compound	space group	case	functional	remark	electron effective mass m* [m0]
In$_{2}$TeO	Ama2	-	DFT-LDA	doubtful: the gap is so narrow that the bands may be inverted	0.16
Al$_{2}$PAs	P$\bar{4}$m2	on the lattice of Ga2PAs	DFT-LDA	-	0.28